r²SCAN gives MoLaN3 [Pmc21, no. 26] a low-frequency dielectric constant of 131.2.
r2SCAN+D3(BJ) gives anatase-type ZrO2 [I41/amd] a low-frequency dielectric constant of 14.9. Measurements on ZrO2 (phase not stated) find a static permittivity of 24 (approximate, gate dielectric).